Computed values

We ran rev-vdW-DF2 on the elementary step CH3CHCHC* → CH2CHCHC* + H* on the Al-terminated (110) surface of γ-TiAl (remark: not checked against measurements) and found that its reaction energy (each species adsorbed separately) is -0.17 eV.

When MoOCl4 adsorbed on Ru(0001) surface covered by disordered RuO2 with 3.8 OH/nm² (Ru native-oxide model) (1.57 nm² cell, gas at 10 Pa) is calculated with transition-state theory on optB88-vdW//r2SCAN+rVV10 (remark: not checked against measurements; includes a rearrangement of the surface; its electronic state is in doubt; one patch of a glass that a learned potential made; with estimated vibrations), the log10 of the equilibrium fractional coverage by the intact molecule, ignoring reactions (250 °C) is 0.0.

We ran r2SCAN+rVV10 on a freestanding (100)-oriented antipolar Pbca ZrO2 thin film with a thickness of 6 cation layers (indexed on a 10.1 × 5.3 × 5.1 Å cell, bare) (remark: not checked against measurements) and found that its mean bond length of O bound to 2 cations (at the surface) is 1.99 Å, its mean Bader charge of O bound to 2 cations (at the surface) is -1.23 e, its mean bond length of O bound to 4 cations (at the surface) is 2.23 Å and its mean Bader charge of O bound to 4 cations (at the surface) is -1.37 e.

When a Zn atom (bonded to 4 O; 2.92 Å from the defect) at interstitial H (charge +1; as a hydroxyl; nearest metals Zn at 2.5 Å, Zn at 2.7 Å, In at 2.7 Å, Zn at 2.7 Å and Ga at 2.8 Å) in amorphous 1:3:6 indium-gallium-zinc oxide is calculated with r2SCAN meta-GGA (remark: such values missed their lab check; a learned potential made the glass; includes a lasting rearrangement of the glass), the quadrupole coupling C_Q of ⁶⁷Zn is 21.3 MHz and the field-gradient asymmetry η is 0.66.

When an O atom (bonded to 1 In and 2 Ga; 2.80 Å from the defect) at interstitial H (charge -1; as H on metal; nearest metals Ga at 1.5 Å, Ga at 2.5 Å, In at 2.5 Å, Ga at 3.0 Å and Ga at 3.2 Å) in amorphous In-Ga mixed oxide with a molar In-to-Ga ratio of 1:5 is calculated with HSE06 on r2SCAN geometries (remark: such values missed their lab check; a learned potential made the glass; usually not the lowest form at this charge; includes a lasting rearrangement of the glass), the quadrupole coupling C_Q of ¹⁷O is 6.53 MHz.

We ran CCSD(T)//ωB97X-D3(BJ) on the gas-phase dissociative electron attachment e⁻ + SnMe3(SiH3) → SnMe2(SiH3)⁻ + CH3 (remark: not checked against measurements) and found that its thermochemical threshold energy at 0 K is 0.97 eV.

When the gas-phase reaction W(NMe2)6 + H2O → W(NMe2)5(OH) + HNMe2 is calculated with ωB97M(2)//PBE0-D3(BJ) (remark: not checked against measurements; the barrier from the reactants' complex may be much higher), the activation enthalpy at 298 K (one step, from separated reactants) is 191.6 kJ/mol.

When the decomposition of adsorbed Ni(CH3C(O)CHC(CH2)O) to an adsorbed Ni atom and adsorbed CH3C(O)CHC(CH2)O on the Si-terminated (111) surface of NiSi2 is calculated with harmonic transition-state theory on r2SCAN+rVV10//rev-vdW-DF2 (remark: the same calculation in rev-vdW-DF2 missed its lab check on barriers; the saddle has no imaginary mode on a rigid slab; the surface itself rearranges; the barrier may be too low, as DFT didn't follow the whole path; an earlier saddle may be higher), the log10 of the forward rate constant in s⁻¹ (200 °C) is 1.4, the log10 of the forward rate constant in s⁻¹ (300 °C) is 3.2, the log10 of the forward rate constant in s⁻¹ (400 °C) is 4.6 and the log10 of the backward rate constant in s⁻¹ (300 °C, per site at unit coverages) is 4.2.